Computed values

r2SCAN molecular dynamics gives the recoil ejection of HfF from the surface of hydroxylated monoclinic HfO2(001), with 7.6 bridging OH per nm², then modified (OH replaced by F: 5.7 per nm²) (kick along the outward normal to the group HfF as a whole with ligands that it shared with its neighbours, which has 4 Hf-O, 1 Hf-F and 1 F-Hf bonds to the surface and whose Hf lies 1.16 Å below the highest atom, 1.06 nm² cell at 0 K, one trajectory after a recoil of 16.4 eV, the departing fragment being the kicked atoms with any ligands that hung on them, less any that have broken away) (remark: may be off, as the trajectory didn't conserve energy well) a force opposing the fragment's departure at 13.3 fs of 6.29 eV/Å, a force opposing the fragment's departure at 28.3 fs of 5.34 eV/Å, a force opposing the fragment's departure at 43.3 fs of 4.96 eV/Å, a force opposing the fragment's departure at 62.8 fs of 5.75 eV/Å, a force opposing the fragment's departure at 85.3 fs of 5.44 eV/Å and a force opposing the fragment's departure at 118.3 fs of 2.81 eV/Å.
r2SCAN molecular dynamics predicts that the recoil ejection of GaCl from the surface of rearranged form of bare β-Ga2O3(010), then modified (O replaced by 2 Cl: 0.7 per nm²) (outward-normal kick to the whole GaCl group incl. shared ligands, 3 Ga-O and 1 Cl-Ga bonds to the surface, Ga 0.93 Å below the highest atom, 1.37 nm² cell, 0 K, one trajectory, 10.31 eV recoil, departing fragment = kicked atoms plus ligands that stayed on them, minus any that broke away) has a force opposing the fragment's departure at 13.49 fs of 4.61 eV/Å, a force opposing the fragment's departure at 26.52 fs of 5.08 eV/Å, a force opposing the fragment's departure at 42.05 fs of 3.78 eV/Å, a force opposing the fragment's departure at 62.44 fs of 1.27 eV/Å, a force opposing the fragment's departure at 85.98 fs of 1.49 eV/Å and a force opposing the fragment's departure at 112.21 fs of 2.54 eV/Å.
r2SCAN molecular dynamics predicts that the recoil ejection of Si(NH3) from the surface of beta-Si₃N₄(0001) covered with 6.0 NH₂ and 6.0 NH per square nanometre, then with 0.7 HCl per square nanometre added (single-trajectory MD, 33.18 eV recoil of the whole Si(NH₃) group along the outward surface normal, 3 Si-N bonds to the surface, Si 2.70 Å below the highest atom, 1.50 nm² cell, 0 K, departing fragment including ligands taken along by the kicked atoms and excluding any that broke off) has a force opposing the fragment's departure at 4.5 fs of 7.99 eV/Å, a force opposing the fragment's departure at 9 fs of 9.97 eV/Å, a force opposing the fragment's departure at 14.26 fs of 7.17 eV/Å, a force opposing the fragment's departure at 19.35 fs of 4.59 eV/Å, a force opposing the fragment's departure at 25.39 fs of 3.78 eV/Å and a force opposing the fragment's departure at 31.32 fs of 3.84 eV/Å.
r2SCAN molecular dynamics gives the recoil ejection of AlF from the surface of rearranged form of amorphous Al2O3 with F, then modified (O replaced by 2 F: 1.8 per nm²) (kick along the outward normal to the group AlF as a whole, which has 1 Al-O and 3 Al-F bonds to the surface and whose Al lies 1.46 Å below the highest atom, 1.11 nm² cell at 0 K, one trajectory after a recoil of 13.15 eV, the departing fragment being the kicked atoms with any ligands that hung on them, less any that have broken away) (remark: a learned potential made the glass) a force opposing the fragment's departure at 7.32 fs of 5.36 eV/Å, a force opposing the fragment's departure at 15.04 fs of 6.21 eV/Å, a force opposing the fragment's departure at 23.94 fs of 5.96 eV/Å, a force opposing the fragment's departure at 38.11 fs of 4.82 eV/Å, a force opposing the fragment's departure at 55.69 fs of -0.94 eV/Å and a force opposing the fragment's departure at 76.81 fs of 1.27 eV/Å.